Within PBE0-D3(BJ)//ωB97X-D3(BJ), the reactant complex of the gas-phase reaction MoO2Br2 + Si(OH)(NH2)3 → MoO2(OSi(NH2)3)Br + HBr (singlet; second reactant: a molecular model of a silanol on nitride; surface modeled: silicon nitride) (remark: not checked against measurements) is found to have a relative enthalpy at 298 K (vs. separated reactants) of -81.2 kJ mol⁻¹. Within PW6B95-D3(BJ)//ωB97X-D3(BJ), the precursor complex for the gas-phase reaction between MoOF4 and Si(NH2)(OSiH3)3 giving Mo(OSi(OSiH3)3)(NH2)F4 (singlet; second reactant: a molecular model of an amino group on oxide; surface modeled: silicon oxynitride) (remark: not checked against measurements) is found to have a relative enthalpy at 298 K (vs. separated reactants) of -58.0 kJ mol⁻¹.